First-principles data

| Crystal | Symmetry | Case | Functional | Remark | Formation energy [eV] |
|---|---|---|---|---|---|
| SnTi$_{8}$ | I4/mmm, tetragonal | neutral point defect $\mathrm{V_{Ti}}$ (next to 1 Sn and 11 Ti), 27-atom host supercell, Sn-rich regime | BEEF-vdW | doubtful: it includes the strain energy of another functional's geometry | 2.29 |